DFT results

r2SCAN meta-GGA run on C40 VGe2 (space group P6422) finished: magnetic moment = 0.1 μB/atom
r2SCAN meta-GGA run on YbZnN (ytterbium zinc nitride) (space group No. 129) finished: magnetic moment = 0.0 μB/atom
r2SCAN meta-GGA run on Li₄PbCu₃F₁₂ (lithium lead copper fluoride) (space group No. 204) finished: magnetic moment = 0.1 μB/atom
r2SCAN+U run on SrLa₂Fe₃O₉ (strontium lanthanum iron oxide) (space group No. 14) finished: magnetic moment = 0.3 μB/atom
r2SCAN+U+rVV10 run on Tl₂MoI₆ (thallium molybdenum iodide) (space group No. 148) finished: magnetic moment = 0.2 μB/atom
r2SCAN+U+rVV10 run on RbTl₂CuBr₅ (rubidium thallium copper bromide) (space group No. 108) finished: magnetic moment = 0.0 μB/atom
r2SCAN meta-GGA run on FeCu5 (space group Amm2) finished: magnetic moment = 0.0 μB/atom
r2SCAN meta-GGA run on Yb₂Cu(SO₄)₂(TeO₃)₂ (space group No. 2) finished: magnetic moment = 0.1 μB/atom